We ran rev-vdW-DF2 on cleavage of CH3CH(CH2)NCHCNC(CH2)CH2* into CH3CH(CH2)NCHCNCCH2* and CH2* on δ-Ni2Si(100) terminated by Ni (axis convention b < a < c) (remark: not checked against measurements) and found that its ΔE of reaction with adsorbates at infinite separation is 0.95 eV.
We ran RPBE//rev-vdW-DF2 on CH2C(CH2)CHO(ads) → CH2C(CH2)CO(ads) + H(ads) on the Ru(0001) surface (remark: not checked against measurements) and found that its ΔE of reaction with adsorbates at infinite separation is -0.20 eV.
When the reaction Al(CH3)3F* + TaF4* → Al(CH3)2F* + Ta(CH3)F4* on the Al-terminated Al3Ta(110) surface is calculated with RPBE//rev-vdW-DF2 (remark: this method puts whole depositions too far uphill), the ΔE of reaction with adsorbates at infinite separation is -0.02 eV.
We ran r2SCAN+rVV10//rev-vdW-DF2 on scission of surface-bound CHCHCCHCHC into surface-bound CHCCHCHC and CH on Co(0001) (remark: not checked against measurements; its magnetic state may differ from rev-vdW-DF2's) and found that its ΔE of reaction with adsorbates at infinite separation is 0.06 eV.
When I atom transfer from adsorbed MoOI4 to the Si-terminated Mo3Si(110) surface, leaving MoOI3* is calculated with RPBE//rev-vdW-DF2 (remark: this method puts whole depositions too far uphill), the ΔE of reaction with adsorbates at infinite separation is -0.79 eV.
We ran HSE06-D3(BJ)//r2SCAN+rVV10 on the reaction Ru(EtCp)* + H2 → RuH* + EtCpH on β-Si3N4(0001) with 6.0 OH and 6.0 NH per nm², carrying the product of O-H* + Ru(EtCp)2 → O-Ru(EtCp)* + EtCpH (1.50 nm² cell) (remark: not checked against measurements; a structure isn't fully relaxed; the slab has a lower form) and found that its reaction energy from the separated reactants to the separated products is 3.36 eV and its by-product desorption energy is 3.20 eV.
When SiHBr(ads) → SiH(ads) + Br(ads) on the W(110) surface is calculated with r2SCAN+rVV10//rev-vdW-DF2 (remark: not checked against measurements), the ΔE of reaction with adsorbates at infinite separation is -1.13 eV.
When the reaction Al-O + H2O → Al-OH + H-O of one molecule with one Al-O bond in HfAl2O5 in non-crystalline form (one scissile bond (1.71 Å, chosen for a low TS), attacked Al center bound to 4 O, leaving-group O to 2 Al and 1 Hf at 123° and 128° to the scissile bond) is calculated with r2SCAN on r2SCAN+rVV10 geometries (remark: the same calculation in r2SCAN+rVV10 missed its lab check on reaction energies; a learned potential made the glass; other bonds change too; the search is unsure in glasses with a metal; the attacked bond doesn't fully break), the ΔE_rxn (vs. free molecule + empty glass, negative = favourable) is 0.23 eV.
We ran r2SCAN+rVV10 on the reaction AlMe2(OiPr) → AlMe2* + OiPr* (AlMe2(OiPr) = isopropoxodimethylaluminium) on bare Cu(111) (0.88 nm² cell) (remark: not checked against measurements) and found that its final-state energy with products adsorbed, relative to reactants at infinite separation is -0.96 eV.
When Co(CH2CHCH2)(CO)3* dissociation into Co(CO)3* and CH2CHCH2* on the Co/Si-terminated CoSi(100) surface is calculated with RPBE//rev-vdW-DF2 (remark: this method puts whole depositions too far uphill), the ΔE of reaction with adsorbates at infinite separation is -1.93 eV.
When the reaction Al(CH3CH(CH2)CH3)2(iPr-amd)* → Al(CH3CH(CH2)CH3)(iPr-amd)* + CH3CH(CH2)CH3* on Al/Ni-terminated NiAl(110) (iPr-amd: N,N'-diisopropylacetamidinate) is calculated with RPBE//rev-vdW-DF2 (remark: this method puts whole depositions too far uphill), the ΔE of reaction with adsorbates at infinite separation is 0.39 eV.
We ran optB88-vdW//rev-vdW-DF2 on the decomposition of surface-bound BH3 to surface-bound BH2 and H on Rh(111) with 7.0 coadsorbed Cl atoms per nm² (cell cross-section 1.01 nm^2) (remark: not checked against measurements) and found that its ΔE of reaction with adsorbates at infinite separation is -0.28 eV.
When the reaction O-H* + B2H6 → O-BH2* + BH3* + H2 (with further changes of bonds) on methyl-functionalized amorphous SiO2 (model of SiOCH) with 2.8 Si-CH3/nm² and 1.4 OH/nm² (simulation cell cross-section 1.45 nm²) is calculated with optB88-vdW//r2SCAN+rVV10 (remark: not checked against measurements; one patch of a glass that a learned potential made; other bonds change too; the slab may have a lower form), the final-state energy with products adsorbed, relative to reactants at infinite separation is -0.17 eV, the reaction energy from the separated reactants to the separated products is 0.08 eV and the by-product desorption energy is 0.24 eV.
We ran r2SCAN+rVV10//rev-vdW-DF2 on CH3NCH* → CH2NCH* + H* on the N-terminated ε-TaN(10-11) surface (remark: not checked against measurements) and found that its ΔE of reaction with adsorbates at infinite separation is -0.57 eV.
We ran r2SCAN+rVV10//rev-vdW-DF2 on the reaction TiI4* + SiH3* → TiI3* + SiH3I* on Si/Ti-terminated C54-TiSi2(131) (axes a < b < c) (remark: this method puts whole depositions too far uphill) and found that its ΔE of reaction with adsorbates at infinite separation is 0.65 eV.
When the reaction O-Zr(C5H5)(NMe2)2* → O-Zr(C5H5)(NMeCH2)* + HNMe2 (hydrogen transfer between ligands; following O-H* + ZrCp(NMe2)3 → O-Zr(C5H5)(NMe2)2* + HNMe2; the grafted Zr is bonded to two O of the surface) on m-ZrO2(-111) surface hydroxylated with 4.5 bridge-bonded OH per nm² (periodic surface cell, 1.33 nm²) is calculated with rev-vdW-DF2//r2SCAN+rVV10 (remark: not checked against measurements), the reaction energy ΔE_r to the isolated products is 2.23 eV, the reaction energy to separated products at the most favourable site found is 1.69 eV, the E_rxn, adsorbed final state, no desorption is 1.67 eV and the product desorption energy is 0.56 eV.
We ran r2SCAN+rVV10//rev-vdW-DF2 on splitting of HCOOH* into HCO* and OH* on the (110) face of molybdenum with preadsorbed chlorine at 5.3 × 10¹⁴ cm⁻² (cell cross-section 1.12 nm^2) (remark: not checked against measurements; the layer rearranges into a higher form than its reference, and a lower one may exist) and found that its ΔE of reaction with adsorbates at infinite separation is -1.61 eV.
We ran HSE06-D3(BJ)//r2SCAN+rVV10 on the reaction O-H* + Hf(MeCp)2Me(OMe) → O-Hf(MeCp)2(OMe)* + CH4 (Hf(MeCp)2Me(OMe) = methoxo(methyl)bis(methylcyclopentadienyl)hafnium) at a full inhibitor layer of (dimethylamino)trimethylsilane (bound by SiMe3(NMe2) + H* → SiC3H9* + C2H7N; 2.5 per nm²), less one molecule per cell, on a-HfO2 (6.7 OH/nm²) (simulation cell cross-section 1.19 nm²) (remark: not checked against measurements; a spectator ligand has slipped on or left its metal; one patch of a glass that a learned potential made) and found that its final-state energy with products adsorbed, relative to reactants at infinite separation is -1.52 eV.
We ran rev-vdW-DF2//r2SCAN+rVV10 on the reaction O-H* + Si(OEt)4 → O-Si(OEt)3* + EtOH (first ligand exchange) on a-InGaZnO4 with 6.9 OH/nm² (periodic surface cell, 1.16 nm²) (remark: not checked against measurements; one patch of a glass that a learned potential made) and found that its reaction energy from separated reactants to separated products is -0.98 eV, its E(separated products, best site found) − E(separated reactants) is -1.03 eV, its reaction energy to the adsorbed product state, referenced to the separated reactants, before desorption is -1.62 eV and its product desorption energy is 0.64 eV.
When CH3CH(CH3)NCHCHNC(CH2)CH3(ads) → CH3CH(CH3)NCHCHNC(CH)CH3(ads) + H(ads) on CoAl(110) with mixed Al/Co termination is calculated with r2SCAN+rVV10//rev-vdW-DF2 (remark: not checked against measurements; the slab's lower magnetic state isn't used), the ΔE of reaction with adsorbates at infinite separation is -0.28 eV.
We ran rev-vdW-DF2//r2SCAN+rVV10 on the reaction H* + H* → H2(g) (recombinative desorption) at the two atoms of one dimer (Ge-H and Ge-H) on H-covered Si(001)-2×1, with its top two layers of Ge (periodic surface cell, 2.36 nm²) (remark: not checked against measurements; other bonds change too; the surface rearranged as it relaxed) and found that its reaction energy ΔE_r to the isolated products is 1.01 eV, its E_rxn, adsorbed final state, no desorption is 0.94 eV and its product desorption energy is 0.07 eV.
When the reaction SiH2* → Si* + H2(g) (elimination from an adsorbed fragment; the group's H leaves with one of its own H atoms) bridging neighbouring atoms of two dimers in one row (Ge and Ge) on 2×1-reconstructed Ge(001), otherwise H-terminated (periodic surface cell, 2.56 nm²) is calculated with ωB97M-V//r2SCAN+rVV10 with a CCSD(T) cluster correction (remark: not checked against measurements), the reaction energy ΔE_r to the isolated products is 1.31 eV, the E_rxn, adsorbed final state, no desorption is 1.29 eV and the product desorption energy is 0.02 eV.
When the dissociation of CO2* into CO* and O* on the Si-terminated (112) surface of tetragonal MoSi2 precovered with 7.3 O atoms/nm² (cell cross-section 1.24 nm^2) is calculated with rev-vdW-DF2 (remark: not checked against measurements; the surface itself rearranges; the layer rearranges into a lower form than its reference; the layer has a lower arrangement that the search missed; may include a further rebuilding of the surface), the ΔE of reaction with adsorbates at infinite separation is -0.76 eV.
We ran r2SCAN+rVV10 on the reaction H* + H* → H2(g) (recombinative desorption) at facing atoms of two dimer rows (Si-H and Si-H) on otherwise uncovered silicon (001) surface with 2×1 periodicity (periodic surface cell, 2.36 nm²) (remark: not checked against measurements; a bare dimer is flat rather than buckled in some state; a state with two lone dangling bonds may have a lower, spin-polarized form) and found that its reaction energy ΔE_r to the isolated products is 1.91 eV.